Calculated properties

We ran r2SCAN on Cu-for-Sc substitution at the Al3Sc(111)‖w-AlN(000-1) (N-terminated) coincidence interface (most favorable segregation site, 1 solute per 1.16 nm², supercell with 4:13 surface cells, rotation angle 13.9°, in-plane strains in AlN of 3.2% and 3.2%) (remark: an idealized interface, with no sites tried inside the AlN) and found that its shortest Cu–N interatomic distance involving the solute is 2.08 Å, its shortest Cu–Al interatomic distance involving the solute is 2.44 Å, its Bader partial charge of the Cu impurity atom is -0.66 e, its Hirshfeld-projected local moment on the Cu impurity atom is 0.00 Bohr magnetons and its Voronoi polyhedral volume of the Cu solute atom is 17.1 Å^3.